Calculated properties

Compound & Symmetry & System & Method & Remark & Result \\
\hline
an extra Sc atom in porous organosilicate glass (SiCOH) with two methyl groups to three Si & - & mean over cells' lowest sites & r2SCAN+rVV10 on r2SCAN geometries & not checked against measurements; the glass is a bond-switching model & (2+/+) double donor level above the valence band 1.66 eV; (+/0) donor level above the valence band 4.70 eV \\
monoclinic HfO2 & - & Ta(Hf)–Sr(Hf) pair, lowest-energy configuration for each charge state & r²SCAN & not checked against measurements & (-/2-) double acceptor level above the valence band 4.27 eV; dε(-1/-2)/dP, referenced to the VBM 18 meV/GPa; pressure coefficient of the depth of the (-1/-2) charge transition level below the conduction band edge -12 meV/GPa \\
tetragonal perovskite PbTiO3 & - & Au(Ti) defect & HSE & spin-orbit coupling matters here, and is left out; less sure for a partly filled d or f shell; a charge may not be stable; the host's gap is unsure & (+/0) donor level above the valence band 0.23 eV; (+/0) donor level below the conduction band 2.88 eV; (0/-) acceptor level above the valence band 0.29 eV; (0/-) acceptor level below the conduction band 2.83 eV \\
tetragonal Zn2SnO4 & P4122 & As(O) defect, at the 8d position surrounded by 3 Zn and 1 Sn atoms at 2.04 Å on average & r2SCAN with HSE06 band edges & an unsure finite-size correction; a charge may not be stable; the host's gap may be too narrow; this method missed its lab check & (3+/2+) triple donor level above the valence band 1.83 eV; (3+/2+) triple donor level below the conduction band 1.44 eV \\